First-principles data

InGaZnO4 in the amorphous phase, Zn atom (neighbours O at 1.89 and 1.99 Å; H at 1.57 Å; nearest metal Zn at 2.94 Å; 1.57 Å from the defect) at an O vacancy holding one H (charge +1; as H on metal; the missing O was bonded to 1 Ga and 2 Zn; nearest metals Zn at 1.8 Å, Zn at 2.6 Å, Ga at 3.5 Å, Zn at 3.6 Å and Zn at 3.6 Å) by DFT-r2SCAN (remark: such values missed their lab check; a learned potential made the glass; includes a lasting rearrangement of the glass) → quadrupole coupling C_Q of ⁶⁷Zn 53.9 MHz, field-gradient asymmetry η 0.52
AlCl3 adsorbed on amorphous Al2O3 with 7.2 F per nm², coverage 0.90 per nm², intact by RPA+rSE@PBEsol//r²SCAN+rVV10 (remark: not checked against measurements; one small patch, and a learned potential made the glass; counts from the monomer, though the vapour can be largely dimers; the surface is metastable, as it has a lower form; a bond of the surface opens) → adsorption energy (negative if bound) -1.84 eV
non-crystalline HfO2 with 6.7 surface OH groups per square nanometer, reaction [C6H5N]H* + Hf(NEtMe)4 → [C6H5N]Hf(NEtMe)3* + HNEtMe (Hf(NEtMe)4 = tetrakis(ethylmethylamido)hafnium) at a full inhibitor layer of aniline (bound by aniline + OH* → C6H6N* + H2O; 4.2 per nm²), 1.19 nm² of surface per supercell by r²SCAN+rVV10 (remark: not checked against measurements; a higher saddle may lie on the way; an unconfirmed saddle; crowded by its periodic images; one patch of a glass that a learned potential made) → activation barrier (from the adsorbed state) 2.32 eV
porous OSG (SiCOH) network of composition Si27C18O45H54 with three Si atoms for every two methyl groups, reaction Si-CH3 + HF → Si-F + CH4 of one molecule with one Si-CH3 bond, one bond chosen as representative, 1.84 Å long, coordination 3 O + 1 C at the attacked Si and 3 H + 1 Si at the leaving C, angles to the bond at that C 111°, 111°, 111° by transition-state theory on r²SCAN+rVV10 (remark: not checked against measurements; the glass is a bond-switching model; may be several orders of magnitude too high; no tunnelling or back reaction) → log10 of the rate constant in s⁻¹ (once the molecule is beside the bond, 25 °C) -15.4, log10 of the rate per bond in s⁻¹ (in equilibrium with the gas at 1 bar, 25 °C) -17.9